DFT results

optB88-vdW on rev-vdW-DF2 geometries gives an ordered monolayer of the carboxylic acid C13H23F3O2 (R-COOH → RCOO* + ½ H2, R = 12,12,12-trifluorododecyl) on clean Rh(111) (coverage 4.6 molecules nm⁻², 2 per surface cell) (remark: not checked against measurements) a reaction energy per molecule relative to the uncoated surface and gas-phase molecules (negative = favorable) of -2.31 eV.